DFT (r2SCAN) gives the N-C pair (N(O)–C(Al)) in alpha-aluminum oxide [R-3c] (charge state 0) (remark: such values missed their lab check) an initial-state O 1s binding-energy shift from the perfect crystal (one atom 3.2 Å from the defect's centre, the lower in value of 2 sorts there) of 0.11 eV, an initial-state O 1s binding-energy shift from the perfect crystal (one atom 3.2 Å from the defect's centre, the higher in value of 2 sorts there) of 0.21 eV, an initial-state O 1s binding-energy shift from the perfect crystal (one atom 3.3 Å from the defect's centre, the lower in value of 2 sorts there) of -1.23 eV and an initial-state O 1s binding-energy shift from the perfect crystal (one atom 3.3 Å from the defect's centre, the higher in value of 2 sorts there) of 0.09 eV.
DFT (r2SCAN) gives the vacancy-C pair (Va(O)–C(O)) in monoclinic hafnia (charge state 0, at two O sites coordinated by 3 Hf at 2.04–2.14 Å and 4 Hf at 2.14–2.25 Å, respectively) (remark: such values missed their lab check) an initial-state O 1s binding-energy shift from the perfect crystal (one atom 5.1 Å from the defect's centre) of 0.28 eV.
DFT (r2SCAN) gives Cu on Zr's site in monoclinic ZrO2 [P21/c] (charge -3) (remark: such values missed their lab check) an initial-state O 1s binding-energy shift from the perfect crystal (one atom 3.0 Å from the defect's centre) of -0.42 eV, an initial-state O 1s binding-energy shift from the perfect crystal (one atom 3.1 Å from the defect's centre, the lower in value of 2 sorts there) of -1.14 eV and an initial-state O 1s binding-energy shift from the perfect crystal (one atom 3.1 Å from the defect's centre, the higher in value of 2 sorts there) of -0.44 eV.
DFT (r2SCAN) gives the O-Hf pair (O(i)–Hf(Si)) in alpha-quartz silicon dioxide (charge state 0) (remark: such values missed their lab check) an initial-state O 1s binding-energy shift from the perfect crystal (one atom 1.0 Å from the defect's centre) of 1.61 eV, an initial-state O 1s binding-energy shift from the perfect crystal (one atom 1.6 Å from the defect's centre) of 2.42 eV, an initial-state O 1s binding-energy shift from the perfect crystal (one atom 2.2 Å from the defect's centre) of -0.46 eV, an initial-state Si 2p binding-energy shift from the perfect crystal (one atom 2.6 Å from the defect's centre) of 0.45 eV, an initial-state O 1s binding-energy shift from the perfect crystal (mean over 2 atoms 2.6 Å from the defect's centre) of -0.32 eV and an initial-state O 1s binding-energy shift from the perfect crystal (one atom 2.9 Å from the defect's centre, the lower in value of 2 sorts there) of -0.09 eV.
DFT (r2SCAN) gives the Hf-Hf pair (Hf(In)–Hf(In)) in InGaZnO4 (IGZO) [P2/m] (row-ordered Ga/Zn, charge state +2, at the In site coordinated by 6 O (2.17–2.23 Å)) (remark: such values missed their lab check) an initial-state O 1s binding-energy shift from the perfect crystal (mean over 2 atoms 5.3 Å from the defect's centre) of 0.81 eV, an initial-state O 1s binding-energy shift from the perfect crystal (mean over 2 atoms 5.6 Å from the defect's centre) of 0.95 eV and an initial-state O 1s binding-energy shift from the perfect crystal (mean over 2 atoms 6.2 Å from the defect's centre) of 0.84 eV.
DFT (r2SCAN) gives the vacancy-Si pair (Va(O)–Si(Hf)) in ordered Hf0.5Zr0.5O2 [Pc] (polar orthorhombic, layer-by-layer Hf/Zr ordering on (001), defect charge +2, O site (nearest neighbors: 2 Hf at 2.04–2.14 Å, 1 Zr at 2.17 Å)) (remark: such values missed their lab check) an initial-state O 1s binding-energy shift from the perfect crystal (one atom 1.3 Å from the defect's centre) of 0.47 eV, an initial-state O 1s binding-energy shift from the perfect crystal (one atom 1.7 Å from the defect's centre) of 0.83 eV, an initial-state O 1s binding-energy shift from the perfect crystal (one atom 1.9 Å from the defect's centre) of 0.61 eV, an initial-state O 1s binding-energy shift from the perfect crystal (one atom 2.8 Å from the defect's centre, the lower in value of 2 sorts there) of -0.16 eV, an initial-state O 1s binding-energy shift from the perfect crystal (one atom 2.8 Å from the defect's centre, the higher in value of 2 sorts there) of 0.60 eV and an initial-state O 1s binding-energy shift from the perfect crystal (one atom 3.0 Å from the defect's centre) of 0.30 eV.